{"formula": "cubic Mn1 Os2 Si1", "sg": "Fm-3m", "xc": "r²SCAN", "max. atomic moment [μ_B]": 3.13, "saturation magnetisation μ_0M_s [T]": 0.00, "modulus of the electron spin polarization P(E_F) [%]": 0.00, "FM stabilisation energy against the most favourable competing order [meV per magnetic atom]": -42}
{"formula": "Ni2Cu10AgAu11", "sg": "P4/mmm", "xc": "r²SCAN", "V/N [A^3/atom]": 14.4}
{"formula": "anhydrite III (CaSO4)", "sg": "P6222", "xc": "r²SCAN+rVV10", "mass per unit volume [g/cm3]": 2.59, "E_hull (compound itself excluded from the hull) [meV/atom]": 26, "E_coh [eV/atom]": 5.20, "expt.": "density 2.6 g/cm³ (β-anhydrite III); CaSO4 (Cmcm): cohesive energy 2887.8 kJ/mol (298.15 K, enthalpy of atomisation at 298 K)"}
{"formula": "PdSi4Se8", "sg": "P-4", "xc": "r²SCAN+rVV10", "heat of formation [eV/atom]": -0.39}
{"formula": "orthorhombic F8 Ni1 Ti1", "sg": "Pnma", "xc": "HSE", "calculated minimum vertical gap between the valence and conduction bands [eV]": 3.56}
{"formula": "monoclinic O3 Rb5 Sn1", "sg": "C2/m", "case": "(011) face", "xc": "r²SCAN+rVV10", "surface energy [J m-2]": 0.28}
{"formula": "tetragonal Fe5 Ir2 Mn1", "sg": "P4/mmm", "xc": "r²SCAN", "E_FM − E_min (minimum over collinear and non-collinear orders) [meV per magnetic atom]": 8}
{"formula": "Fe8Co16Sn7P", "sg": "Fm-3m", "xc": "r²SCAN", "max. atomic moment [μ_B]": 3.24, "saturation magnetisation μ_0M_s [T]": 1.37, "modulus of the electron spin polarization P(E_F) [%]": 88, "FM stabilisation energy against the most favourable competing order [meV per magnetic atom]": 83}